Calculated properties

a-SiOₓ (x = 1.5, Si₄₄O₆₆ model), one He atom, at one cell's bottleneck, in a ring of 7 Si and 7 O atoms, centred 2.3 Å from the nearest atom of the undisturbed glass, closest contact He to O 2.42 Å, at the transition state; r2SCAN+rVV10 (remark: the glass is a bond-switching model); Bader topological charge of He -0.02 e; maximum displacement magnitude among the glass matrix atoms 0.12 angstrom; strain energy of the glass network 0.03 eV
BSG dielectric containing four boron atoms per 15 silicon atoms (represented by Si₃₀B₈O₇₂), one He atom, at one cell's bottleneck, in a ring of 8 Si, 2 B and 10 O atoms, centred 1.99 Å from the nearest atom of the undisturbed glass, closest contact He to O 2.23 Å, at the transition state; r2SCAN+rVV10 (remark: the glass is a bond-switching model); Bader topological charge of He -0.02 e; maximum displacement magnitude among the glass matrix atoms 0.36 angstrom; strain energy of the glass network 0.10 eV
tetragonal TiAl (P4/mmm), He at a vacancy trap on the Ti sublattice, He coordinated by 4 Ti and 8 Al; r²SCAN (remark: run without spin, though r2SCAN would give the crystal moments); QTAIM atomic charge q(He) -0.11 e; V_Bader(He) 6.4 Å3
CoAl (Pm-3m), He trapped at a vacancy of Co, He next to 8 Al and 6 Co; r²SCAN (remark: run without spin, though r2SCAN would give the crystal moments); QTAIM atomic charge q(He) -0.16 e; V_Bader(He) 4.8 Å3